- rhombohedral Gd$_3$Pd$_4$(14$\bar{5}$0) surface in R$\bar{3}$, no. 148: DFT-r2SCAN vacuum work function 3.42 eV